Task: estimate the HSE06 ΔSCF on r²SCAN+rVV10 geometries result for a surface Hf atom (bonded to 3 O and 4 F, and to Cl of the adsorbate; 1.8 Å below the adsorbate-free surface's top heavy atom) beside intact adsorbed HfCl4 on monoclinic HfO2 (-111) surface after fluorination (18.3 × 10¹⁴ F atoms/cm²) (coverage 0.76 per nm²) (remark: its lab check passed, but had no case like this; the surface is metastable, as it has a lower form; partly dissociated, with a bond stretched by over 18%; a bond of the surface opens; less sure, as electrons probably drifted into a level that the hole pulls down; less sure for a transition metal in a compound).
Answer: Hf 4f7/2 chemical shift referenced to the substrate's own Hf 4f7/2 line 1.01 eV